Calculated properties

Compound & System & Theory & Net spin on the atom (in its Voronoi cell) [electrons] \\
\hline
monoclinic hafnium oxide & tin–oxygen defect pair (Sn$_\text{Hf}$–O$_\text{i}$), charge +1, spin 1/2, about C1 symmetry, nucleus: O with 1 O at 1.37 Å and 2 Hf at 2.16 to 2.55 Å, part of the defect and with the most spin & r2SCAN on HSE06 geometries & 0.497 \\